First-principles data

Crystal & System & Functional & Heat of solution of Ca at saturation [eV] & Change of volume by one atom of Ca [Å³] \\
\hline
AlCZr$_2$ MAX phase & calcium dissolved at low concentration & r2SCAN & 1.07 & 7.2 \\